Simulation summary

According to r2SCAN, an O atom (neighbours Ga at 1.90 Å (which has 4 O), Zn at 2.00 Å (4 O), In at 2.21 Å (5 O), In at 2.51 Å (5 O); 2.5 Å from the defect) at interstitial H (charge -1; as H on metal; nearest metals Ga at 1.6 Å, Ga at 2.0 Å, Ga at 2.8 Å, Zn at 3.3 Å and In at 3.4 Å) in amorphous InGaZnO4 with a low mass density of 4.75 g cm⁻³ (remark: not checked against measurements; a learned potential made the glass; usually not the lowest form at this charge; without the cell's charged background, about 0.2 eV higher per unit of positive charge; with the core hole its sign may differ) has an initial-state chemical shift of the O 1s binding energy from its mean in the defect-free film of 0.04 eV and an O 1s binding energy shift without final-state effects, relative to the same atom in the absence of the defect of -0.52 eV.